{"compound": "YMoPb", "space_group": "P4/nmm, no. 129", "method": "r2SCAN meta-GGA", "remark": "without LO-TO splitting", "highest-frequency Γ mode without LO–TO splitting [cm^-1]": 215}